Simulation summary

The band of the skeletal bend at CH bonded to two C and two Mo (mixed with the bend of CH bonded to two C and two Mo; the higher in wavenumber of 2 such; one mode per cell) at the reacting site before the step C5H5* → C5H4* + H* (earlier: Cp is adsorbed alone) on bare molybdenum (110) substrate (simulation cell of 1.1 nm²) was studied in r2SCAN+rVV10, where its share of the named motion in the band equals 43 %.
Pt(PF3)4 adsorbed on Pt(111) was studied in optB88-vdW//rev-vdW-DF2 (remark: the same calculation in rev-vdW-DF2 missed its lab check on binding energies), where its harmonic free energy of adsorption at 10 Pa (200 °C) equals 0.56 eV, its harmonic free energy of adsorption at 10 Pa (300 °C) equals 0.83 eV and its harmonic free energy of adsorption at 10 Pa (400 °C) equals 1.09 eV.
Within r2SCAN+rVV10, one Ar atom in InGaZnO$_{4}$ (amorphous) (at one cell's bottleneck, in a ring of 3 Ga, 1 In, 1 Zn and 5 O atoms, centred 1.09 Å from the nearest atom of the undisturbed glass, closest contact Ar to O 2.53 Å, at the transition state) (remark: a learned potential made the glass; bonds of the glass change; a lower path may be missing; the top is approximate, as no saddle converged) is found to have a harmonic wavenumber of the guest with the glass held still (highest mode) of 280 cm-1 and a harmonic wavenumber of the guest with the glass held still (2nd highest mode) of 210 cm-1.
MoOI2 adsorbed on Mo/Si-terminated tetragonal MoSi2(110) was studied in detailed balance with unit sticking on RPBE//rev-vdW-DF2 (remark: the same calculation in rev-vdW-DF2 missed its lab check on binding energies), where its log10 of the desorption rate constant in s⁻¹ (200 °C) equals -14.6, its log10 of the desorption rate constant in s⁻¹ (300 °C) equals -8.6 and its log10 of the desorption rate constant in s⁻¹ (400 °C) equals -4.4.
a single S adatom on clean InAs(110) was studied in HSE06+D3(BJ)//r2SCAN+rVV10 (remark: not checked against measurements), where its adsorption energy from the free atom (negative if bound) equals -3.141 eV.
An F atom (bonded to C, and to Ti of the surface) of intact adsorbed CH3F on pristine C54 TiSi$_{2}$(001) (adsorption density 0.64 nm⁻²) was studied in PBEsol ΔSCF on r2SCAN+rVV10 geometries (remark: its lab check passed, but had no case like this; the thin slab distorts; the surface is metastable, as it has a lower form), where its core-level F 1s binding energy (from the Fermi level, calibrated to one measured line) equals 687.65 eV.
Hf on Si's site next to S on O's site in alpha-quartz SiO2 (space group P3221) (charge +3, spin 1/2, about C1 symmetry, nucleus: Hf with 6 O at 1.89 to 2.56 Å, part of the defect, 3.84 Å from the atom with the most spin) was studied in PBEsol on HSE06 geometries, where its net spin on the atom (in its Voronoi cell) equals 0.003 electrons.
Within transition-state theory on r2SCAN+rVV10, the reaction Zn-O + NH3 → Zn-NH2 + H-O of one molecule with one Zn-O bond in amorphous ZnSnO3 (at one 1.92 Å bond picked for a low transition state, with the attacked Zn bonded to 4 O, and the leaving O to 2 Zn and 1 Sn at angles of 123° and 125° to the bond) (remark: not checked against measurements; a learned potential made the glass; other bonds change too; may be several orders of magnitude too high; the search is unsure in glasses with a metal; includes the molecule's move from another atom, where it may react more easily; rough, as the saddle's unstable mode wasn't resolved; the attacked bond doesn't fully break; no tunnelling or back reaction) is found to have a log10 of the rate constant in s⁻¹ (once the molecule is beside the bond, 25 °C) of 1.5.
Within DFT (r2SCAN), Os on N's site in NbN (space group P-6m2) is found to have a Bader charge of Os of -1.08 e, a magnetic moment of Os of 0 μB, a relaxation volume of 17.7 Å³, a shortest Os-Nb distance of 2.32 Å and a shortest Os-N distance of 2.60 Å.
Within RPBE, P segregant at the coincidence interface between Ir(111) and β-Si$_{3}$N$_{4}$(0001) (A = 1.60 nm² per solute, coincidence lattice of 25:3 surface meshes, azimuthal rotation 30°, Si$_{3}$N$_{4}$ strained by 3.2% and 3.2%) (remark: the same calculation in r2SCAN missed its lab check; an idealized interface, with no sites tried inside the Si3N4; the fracture surfaces are metastable; includes a transfer of charge that parted faces wouldn't have) is found to have a Rice-Wang change in the work of separation per solute atom (negative if embrittling) (solute on the Si3N4 fracture surface) of 0.68 eV.
The reaction Si-O + CH3OH → Si-OCH3 + H-O of one molecule with one Si-O bond in porous organosilicate glass (SiCOH) with two methyl groups to three Si (modelled as Si27C18O45H54) (at one 1.61 Å bond picked for a low transition state, with the attacked Si bonded to 4 O, and the leaving O to 2 Si at an angle of 148° to the bond, with the molecule beside it, before it reacts) was studied in r2SCAN+rVV10 (remark: the glass is a bond-switching model), where its distance from the attacked Si to the leaving O equals 1.63 Å, its distance from the attacked Si to the molecule's O equals 3.35 Å, its distance from the molecule's O to the transferred H equals 0.97 Å and its distance from the leaving O to the transferred H equals 2.57 Å.
oxygen vacancy in amorphous In–Si–O (In:Si = 14:1) (19 sites able to capture electrons sampled, E$_{F}$ − E$_{CBM}$ = 0) was studied in DD-PBE0 (remark: a learned potential made the glass; not checked against measurements), where its share of sites whose stable charge is +2 equals 89 % and its share of sites whose stable charge is 0 equals 11 %.